DFT results

| Crystal | Symmetry | System | Method | Remark | Result |
|---|---|---|---|---|---|
| TlTaOBr2Cl2 | C2 | - | r²SCAN+rVV10 | - | calculated 1L band gap 2.16 eV; calculated smallest direct gap of the isolated layer 2.59 eV; calculated single-layer band gap including spin-orbit interaction 2.08 eV |
| cubic pyrochlore yttrium pyrogermanate | - | native O interstitial | r²SCAN with HSE06 band edges | - | luminescence band width at 300 K for capture of a hole by the defect with charge -1 0.79 eV |
| wurtzite aluminum nitride | - | Y replacing Al neighboring a N vacancy defect | HSE06 | shallow levels aren't counted | maximum stable charge 3 e; lowest stable charge state q_min -2 e |
| wurtzite GaN | P63mc | As on N's site next to interstitial F | HSE06 | As_N–F_i can rearrange into a lower defect; the host may rearrange around As_N–F_i(+3); F_i can rearrange into a lower defect | association energy for p-type limit, E_F = E_v (positive = bound) 2.71 eV |